Computed values

- SiGe (F-43m) with Mg on 3.12% of the Si sites (7.3×10²⁰ cm⁻³), ordered alloy, periodic array of neutral dopants, at the undoped r2SCAN lattice, no spin-orbit coupling: HSE06 on r2SCAN geometries (remark: not checked against measurements) calculated Eg (undoped host) 1.091 eV
- magnesium monoxide (Fm-3m), O-site N (NO), charge state +1, 2 unpaired electrons: r2SCAN + T-matrix (remark: not checked against measurements; the defect's scattering is probably a little low; a charged defect's resonance can depend on the cell's size; leaves out scattering by the defect's spin or reorientation) lowest resonant phonon-scattering frequency, sharp or broad, from the scattering phase shifts 11 THz
- hydroxylated α-Al2O3(0001), with 15.3 bridging OH per nm², Cl atom (in Cl5Ga2; bonded to Ga; accepting an H bond from O; Cl-Ga 2.18 Å; one of 2 alike) of the adsorbed product of the step O-H* + Ga2Cl6 → O-Ga2Cl5* + HCl, coverage 0.73 per nm²: PBEsol ΔSCF on r2SCAN+rVV10 geometries (remark: its lab check passed, but had no case like this; the product may have lower forms) Cl 2p3/2 BE (vs. E_vac of the adsorbate-free surface, one-point calibration to experiment) 202.93 eV
- a single Mo adatom at a close-packed step of Pt(100): r2SCAN+rVV10 (remark: this method missed its lab check on barriers; the adatom is metastable, as it's lower once it enters or rearranges the surface; it may sink or react before it hops; functionals disagree on its spin) upper-terrace diffusion barrier (hopping) 1.708 eV, diffusion barrier for hopping along the lower step edge 1.095 eV, step-down diffusion barrier via the hopping mechanism, relative to the upper-edge site 1.722 eV, Ehrlich–Schwoebel barrier for hopping (step-descent saddle energy minus terrace saddle energy) 0.321 eV, ΔEES for the exchange mechanism, ETS(descent) − ETS(terrace) -1.143 eV
- Ge(111), with one H on each top Ge atom, etch step Br2(g) → Br (on a further Ge) + Br (on the site's own Ge), with the surface's Ge-Ge and Ge-Ge (the named bond) parted (the first reaction of Br2 near the Ge-Ge back bond of (*Ge)2GeBr2; once the site has reacted with 1 HBr), 1.25 nm² cell: HSE06-D3(BJ)//r2SCAN+rVV10 (remark: not checked against measurements) energy of adsorption before the reaction step (negative if bound) -0.51 eV, energy change from the separated reactants to the product -0.05 eV
- SiO2 on 4H-SiC(1-100), C atom (bonded to 1 C at 1.29 Å and 2 Si at 1.84 to 1.86 Å; bonded to the added C; 0.7 Å into the amorphous SiO2 from the interface) at interstitial C (charge +2; 1.6 Å into the amorphous SiO2 from the interface) in a stack: HSE06 ΔSCF (remark: atoms' shifts narrowly missed their lab check; one small model of the interface; includes a wider rearrangement of the stack; atoms move off their sites; includes this model's interface dipole) C 1s XPS peak shift toward higher binding energy relative to the mean line inside defect-free 4H-SiC 1.57 eV
- HBr adsorbed on bare monoclinic WO3(001), coverage 0.92 per nm², reacted: split into Br (on W) and H (on O), 1 Br-H bond opened: RPBE-D3//r2SCAN+rVV10 (remark: not checked against measurements; other products may be lower) energy change on reactive adsorption of the gas-phase molecule (negative if exothermic) -0.16 eV
- bulk YF3 (Pnma), etch reaction YF3(s) + 2 HCOOH(g) → YF(HCOO)2(g) + 2 HF(g): RPBE//r2SCAN+rVV10 (remark: only r2SCAN+rVV10 has a lab check's verdict) ΔE_rxn per atom removed (overall reaction) 2.37 eV